Computed values

Task: estimate the r2SCAN result for Au1 Ca2 Ga3 (Fmmm, orthorhombic).
Answer: average Bader volume of Ca 13.8 Å³, average Bader volume of Au 30.4 Å³ and average Bader volume of Ga 23.9 Å³

Q: What does r2SCAN+U give for O16 Ti3 V5 (Cm, monoclinic)?
A: The Curie point T_c is 58 K, the magnetic transition temperature from mean-field theory (MFT) is 100 K, the Curie-Weiss temperature θ_CW is 96 K, the width of the magnon spectrum is 102 meV, the spin-wave stiffness constant D is 84 meV Å² and the A_exch is 0.64 pJ/m.